Simulation summary

With r2SCAN on r2SCAN+rVV10 geometries, we obtain for a vacancy of O at the 180° domain wall on (100) in polar orthorhombic (Pca21) HfO2 (with the tetragonal pattern reversed and the polar layers in register, charge +2, defect at (0.25, 0.25, 0.25) of the non-polar parent's cell, 4-fold O site, one defect per 51 Å² of wall) (remark: not checked against measurements; uncorrected for its images' field, which can attract the wall) a size of its energy difference between the two domains of 0.006 eV. Calculations on N substituting for O at the 180° domain wall on (010) in ferroelectric orthorhombic (Pca2_1) Hf0.5Zr0.5O2 (with the tetragonal pattern kept and the polar layers in register, cations ordered in planes that alternate along c, charge -1, defect at (0.25, 0.75, 0.25) of the non-polar parent's cell, 3-fold O site, one defect per 53 Å² of wall) with LDA on r2SCAN+rVV10 geometries (remark: not checked against measurements; uncorrected for its images' field, which can attract the wall) yield a size of its energy difference between the two domains of 0.022 eV. With r2SCAN+rVV10, we obtain for La substituting for Al at the 180° domain wall on (11-20) in wurtzite AlN (the armchair inversion boundary, charge 0, one defect per 107 Å² of wall) (remark: not checked against measurements) a size of its energy difference between the two domains of 0.000 eV. With r2SCAN+rVV10, we obtain for polar orthorhombic Pca2₁ HfO2 with Gd on an Hf site paired with a vacant O site at the 180° domain wall on (010) (with the tetragonal pattern reversed and the polar layers in register, which is locally Pbca, charge +1, defect at (0, 0, 0) and (0.25, -0.25, -0.25) of the non-polar parent's cell, 3-fold O site, one defect per 53 Å² of wall) (remark: not checked against measurements; the defect partly reverses its neighbours; the defect changes its form as the wall passes; the defect's form is only metastable; uncorrected for its images' field, which can attract the wall) a size of its energy difference between the two domains of 0.242 eV. With LDA on r2SCAN+rVV10 geometries, we obtain for polar orthorhombic Pca2₁ HfO2 with Y on an Hf site paired with a vacant O site at the 180° domain wall on (010) (with the tetragonal pattern kept and the polar layers in register, charge +1, defect at (0, 0, 0) and (0.25, -0.25, 0.25) of the non-polar parent's cell, 3-fold O site, one defect per 53 Å² of wall) (remark: not checked against measurements; uncorrected for its images' field, which can attract the wall) a size of its energy difference between the two domains of 0.098 eV. With r2SCAN on r2SCAN+rVV10 geometries, we obtain for polar orthorhombic Pca2₁ Hf0.5Zr0.5O2 with Y on an Hf site paired with a vacant O site at the 180° domain wall on (110) (with the tetragonal pattern reversed and the polar layers in register, cations ordered in planes that alternate along c, charge +1, defect at (0, 0, 0) and (0.25, -0.25, -0.25) of the non-polar parent's cell, 3-fold O site, one defect per 74 Å² of wall) (remark: not checked against measurements; the defect changes its form as the wall passes; uncorrected for its images' field, which can attract the wall) a size of its energy difference between the two domains of 0.102 eV. With r2SCAN on r2SCAN+rVV10 geometries, we obtain for Si substituting for Zr at the 180° domain wall on (100) in ferroelectric orthorhombic (Pca2_1) ZrO2 (with the tetragonal pattern kept and the polar layers in register, charge 0, defect at (0, 0, 0) of the non-polar parent's cell, one defect per 51 Å² of wall) (remark: not checked against measurements; the defect partly reverses its neighbours; the two domains differ here, though by symmetry they shouldn't) a size of its energy difference between the two domains of 0.396 eV. With LDA on r2SCAN+rVV10 geometries, we obtain for an O vacancy at the 180° domain wall on (100) in polar orthorhombic (Pca2₁) Hf0.5Zr0.5O2 (with the tetragonal pattern kept and the polar layers in register, cations ordered in planes that alternate along c, charge +2, defect at (0.25, 0.25, 0.25) of the non-polar parent's cell, 4-fold O site, one defect per 51 Å² of wall) (remark: not checked against measurements; the periodic cell distorts the wall's potential step; uncorrected for its images' field, which can attract the wall) a size of its energy difference between the two domains of 0.070 eV. Calculations on polar orthorhombic Pca2₁ Hf0.5Zr0.5O2 with Al on an Hf site paired with a vacant O site at the 180° domain wall on (100) (with the tetragonal pattern kept and the polar layers in register, cations ordered in planes that alternate along c, charge +1, defect at (0, 0, 0) and (0.25, -0.25, -0.25) of the non-polar parent's cell, 3-fold O site, one defect per 51 Å² of wall) with PBEsol on r2SCAN+rVV10 geometries (remark: not checked against measurements; uncorrected for its images' field, which can attract the wall) yield a size of its energy difference between the two domains of 0.377 eV. Calculations on Al substituting for Hf at the 180° domain wall on (100) in ferroelectric orthorhombic (Pca2_1) HfO2 (with the tetragonal pattern kept and the polar layers in register, charge -1, defect at (0, 0, 0) of the non-polar parent's cell, one defect per 51 Å² of wall) with r2SCAN on r2SCAN+rVV10 geometries (remark: not checked against measurements; uncorrected for its images' field, which can attract the wall) yield a size of its energy difference between the two domains of 0.011 eV. Calculations on a vacancy of O at the 180° domain wall on (100) in polar orthorhombic (Pca21) ZrO2 (with the tetragonal pattern kept and the polar layers in register, charge +2, defect at (0.25, 0.75, 0.25) of the non-polar parent's cell, 3-fold O site, one defect per 51 Å² of wall) with r2SCAN on r2SCAN+rVV10 geometries (remark: not checked against measurements; the defect changes its form as the wall passes; uncorrected for its images' field, which can attract the wall) yield a size of its energy difference between the two domains of 0.010 eV. Calculations on Si substituting for Hf at the 180° domain wall on (100) in ferroelectric orthorhombic (Pca2_1) HfO2 (with the tetragonal pattern kept and the polar layers in register, charge 0, defect at (0, 0, 0) of the non-polar parent's cell, one defect per 51 Å² of wall) with PBEsol on r2SCAN+rVV10 geometries (remark: not checked against measurements) yield a size of its energy difference between the two domains of 0.006 eV. With LDA on r2SCAN+rVV10 geometries, we obtain for polar orthorhombic Pca2₁ ZrO2 with La on an Zr site paired with a vacant O site at the 180° domain wall on (010) (with the tetragonal pattern reversed and the polar layers in register, which is locally Pbca, charge +1, defect at (0, 0, 0) and (-0.25, -0.25, 0.25) of the non-polar parent's cell, 3-fold O site, one defect per 54 Å² of wall) (remark: not checked against measurements; uncorrected for its images' field, which can attract the wall; the defect changes its form as the wall passes) a size of its energy difference between the two domains of 0.000 eV. With LDA on r2SCAN+rVV10 geometries, we obtain for polar orthorhombic Pca2₁ Hf0.5Zr0.5O2 with La on an Hf site paired with a vacant O site at the 180° domain wall on (010) (with the tetragonal pattern reversed and the polar layers in register, which is locally Pbca, cations ordered in planes that alternate along c, charge +1, defect at (0, 0, 0) and (-0.25, -0.25, 0.25) of the non-polar parent's cell, 3-fold O site, one defect per 53 Å² of wall) (remark: not checked against measurements; uncorrected for its images' field, which can attract the wall; the defect changes its form as the wall passes) a size of its energy difference between the two domains of 0.001 eV. Calculations on Mn_Ti–V_O at the 180° (100) DW in t-PbTiO3 (with a and b clamped to SrTiO3, charge 0, defect at (0.5, 0.5, 0.5) and (0.5, 0.5, 0) of the non-polar parent's cell, one defect per 65 Å² of wall) with LDA on r2SCAN+rVV10 geometries (remark: not checked against measurements; the defect partly reverses its neighbours) yield a size of its energy difference between the two domains of 0.199 eV. Calculations on N substituting for O at the 180° domain wall on (100) in ferroelectric orthorhombic (Pca2_1) ZrO2 (with the tetragonal pattern kept and the polar layers in register, charge -1, defect at (0.25, 0.75, 0.25) of the non-polar parent's cell, 3-fold O site, one defect per 51 Å² of wall) with LDA on r2SCAN+rVV10 geometries (remark: not checked against measurements; uncorrected for its images' field, which can attract the wall) yield a size of its energy difference between the two domains of 0.005 eV. With PBEsol on r2SCAN+rVV10 geometries, we obtain for substitutional Nb on the Li site at the 180° (11-20) domain wall of LiNbO3 (R3c) (the Y wall, charge +4, defect at (0.25, 0.25, 0.25) of the non-polar parent's rhombohedral cell, one defect per 82 Å² of wall) (remark: not checked against measurements; uncorrected for its images' field, which can attract the wall) a size of its energy difference between the two domains of 0.003 eV. With LDA on r2SCAN+rVV10 geometries, we obtain for the Si_Hf point defect in Pca21-Hf0.5Zr0.5O2, located at the 90° domain wall (head-to-tail configuration, wall plane (011)) (a twin that exchanges b and c, by the operation (a,c,b), cations ordered in planes that alternate along a, charge 0, defect at (0, 0, 0) of the non-polar parent's cell, one defect per 75 Å² of wall) (remark: not checked against measurements) a size of its energy difference between the two domains of 0.001 eV. Calculations on a proton bound to O at the 180° domain wall on (010) in polar orthorhombic (Pca21) HfO2 (with the tetragonal pattern reversed and the polar layers in register, which is locally Pbca, charge +1, defect at (0.25, 0.25, 0.25) of the non-polar parent's cell, 4-fold O site, one defect per 53 Å² of wall) with LDA on r2SCAN+rVV10 geometries (remark: not checked against measurements; the proton changes its anion as the wall passes; uncorrected for its images' field, which can attract the wall) yield a size of its energy difference between the two domains of 0.001 eV. With r2SCAN on r2SCAN+rVV10 geometries, we obtain for Ta substituting for Hf at the 180° domain wall on (100) in ferroelectric orthorhombic (Pca2_1) HfO2 (with the tetragonal pattern kept and the polar layers in register, charge +1, defect at (0, 0, 0) of the non-polar parent's cell, one defect per 51 Å² of wall) (remark: not checked against measurements; uncorrected for its images' field, which can attract the wall) a size of its energy difference between the two domains of 0.004 eV. Calculations on La in place of Hf paired with a vacancy of O at the 180° domain wall on (010) in polar orthorhombic (Pca21) HfO2 (with the tetragonal pattern kept and the polar layers in register, charge +1, defect at (0, 0, 0) and (0.25, -0.25, -0.25) of the non-polar parent's cell, 3-fold O site, one defect per 53 Å² of wall) with r2SCAN on r2SCAN+rVV10 geometries (remark: not checked against measurements; the defect's form is only metastable; uncorrected for its images' field, which can attract the wall; the defect changes its form as the wall passes) yield a size of its energy difference between the two domains of 0.457 eV. Calculations on Sr in place of Hf paired with a vacancy of O at the 180° domain wall on (010) in polar orthorhombic (Pca21) Hf0.5Zr0.5O2 (with the tetragonal pattern kept and the polar layers in register, cations ordered in planes that alternate along c, charge 0, defect at (0, 0, 0) and (0.25, -0.25, 0.25) of the non-polar parent's cell, 3-fold O site, one defect per 53 Å² of wall) with r2SCAN on r2SCAN+rVV10 geometries (remark: not checked against measurements; the defect partly reverses its neighbours; the defect changes its form as the wall passes) yield a size of its energy difference between the two domains of 0.963 eV. With HSE06 on r2SCAN+rVV10 geometries, we obtain for Ce substituting for Hf at the 180° domain wall on (100) in ferroelectric orthorhombic (Pca2_1) Hf0.5Zr0.5O2 (with the tetragonal pattern reversed and the polar layers in register, cations ordered in planes that alternate along c, charge 0, defect at (0, 0, 0) of the non-polar parent's cell, one defect per 51 Å² of wall) (remark: not checked against measurements) a size of its energy difference between the two domains of 0.001 eV. With r2SCAN+rVV10, we obtain for Y in place of Zr paired with a vacancy of O at the 180° domain wall on (010) in polar orthorhombic (Pca21) ZrO2 (with the tetragonal pattern kept and the polar layers in register, charge +1, defect at (0, 0, 0) and (0.25, -0.25, 0.25) of the non-polar parent's cell, 3-fold O site, one defect per 54 Å² of wall) (remark: not checked against measurements; the defect's form is only metastable; uncorrected for its images' field, which can attract the wall) a size of its energy difference between the two domains of 0.049 eV. Calculations on polar orthorhombic Pca2₁ HfO2 with Sr on an Hf site paired with a vacant O site at the 180° domain wall on (100) (with the tetragonal pattern reversed and the polar layers in register, charge 0, defect at (0, 0, 0) and (0.25, -0.25, 0.25) of the non-polar parent's cell, 3-fold O site, one defect per 51 Å² of wall) with r2SCAN on r2SCAN+rVV10 geometries (remark: not checked against measurements) yield a size of its energy difference between the two domains of 0.011 eV. With HSE06 on r2SCAN+rVV10 geometries, we obtain for polar orthorhombic Pca2₁ Hf0.5Zr0.5O2 with Gd on an Hf site paired with a vacant O site at the 180° domain wall on (010) (with the tetragonal pattern reversed and the polar layers in register, which is locally Pbca, cations ordered in planes that alternate along c, charge +1, defect at (0, 0, 0) and (0.25, -0.25, -0.25) of the non-polar parent's cell, 3-fold O site, one defect per 53 Å² of wall) (remark: not checked against measurements; the defect partly reverses its neighbours; the defect changes its form as the wall passes; the defect's form is only metastable; uncorrected for its images' field, which can attract the wall) a size of its energy difference between the two domains of 0.254 eV. With HSE06 on r2SCAN+rVV10 geometries, we obtain for Sc substituting for Hf at the 180° domain wall on (100) in ferroelectric orthorhombic (Pca2_1) HfO2 (with the tetragonal pattern kept and the polar layers in register, charge -1, defect at (0, 0, 0) of the non-polar parent's cell, one defect per 51 Å² of wall) (remark: not checked against measurements; uncorrected for its images' field, which can attract the wall) a size of its energy difference between the two domains of 0.003 eV. With LDA on r2SCAN+rVV10 geometries, we obtain for the N_O point defect in Pca21-HfO2, located at the 90° domain wall (head-to-tail configuration, wall plane (011)) (a twin that exchanges b and c, by the operation (a,c,b), charge -1, defect at (0.25, 0.75, 0.25) of the non-polar parent's cell, O site 3-fold in one domain and 4-fold in the other, one defect per 74 Å² of wall) (remark: not checked against measurements; the periodic cell distorts the wall's potential step; uncorrected for its images' field, which can attract the wall) a size of its energy difference between the two domains of 0.373 eV. With r2SCAN on r2SCAN+rVV10 geometries, we obtain for Al substituting for Zr at the 180° domain wall on (100) in ferroelectric orthorhombic (Pca2_1) ZrO2 (with the tetragonal pattern reversed and the polar layers in register, charge -1, defect at (0, 0, 0) of the non-polar parent's cell, one defect per 51 Å² of wall) (remark: not checked against measurements; uncorrected for its images' field, which can attract the wall) a size of its energy difference between the two domains of 0.007 eV. Calculations on Mg substituting for Al at the 180° domain wall on (10-10) in wurtzite AlN (the zigzag inversion boundary IDB*, at -2% biaxial strain across the polar axis, charge -1, one defect per 92 Å² of wall) with r2SCAN+rVV10 (remark: not checked against measurements; uncorrected for its images' field, which can attract the wall) yield a size of its energy difference between the two domains of 0.000 eV. Calculations on Ce substituting for Hf at the 180° domain wall on (100) in ferroelectric orthorhombic (Pca2_1) HfO2 (with the tetragonal pattern kept and the polar layers in register, charge 0, defect at (0, 0, 0) of the non-polar parent's cell, one defect per 51 Å² of wall) with PBEsol on r2SCAN+rVV10 geometries (remark: not checked against measurements) yield a size of its energy difference between the two domains of 0.004 eV.